DFT results

Formula; Symmetry; Case; Functional; Thickness for an optical density of 3 at 193 nm [nm]; Film's refractive index n at 193 nm; Film's extinction coefficient k at 193 nm
rhombohedral titanium(IV) sulfide (TiS2); R-3m; gap: HSE06; r²SCAN+D4 with the gap of HSE06, with independent particles; 58; 1.33; 1.89
triclinic Ba3GaN3HF; P-1; gap: HSE06; r²SCAN with the gap of HSE06, with independent particles; 88; 2.11; 1.19
rhombohedral Sc3Hf4Ir4Pt3Sb7; R3m; gap: HSE06; r²SCAN with the gap of HSE06, with independent particles; 39; 2.29; 2.63
orthorhombic neodymium oxytungstate (Nd2WO6); P212121; gap: HSE06; r²SCAN+U with the gap of HSE06, with independent particles; 86; 2.18; 1.22
monoclinic Ca3Mg2Al4Si4P2; C2/m; gap: HSE06; r²SCAN with the gap of HSE06, with independent particles; 45; 1.00; 2.48
tetragonal YCuC; P42/mmc; gap: HSE06; r²SCAN, with independent particles; 70; 1.77; 1.54
Hf5PtBi2; I4/mcm; gap: HSE06; r²SCAN, with independent particles; 41; 2.04; 2.53
Mo2SiAs; P-6m2; gap: HSE06; PBEsol, with independent particles; 38; 2.75; 2.67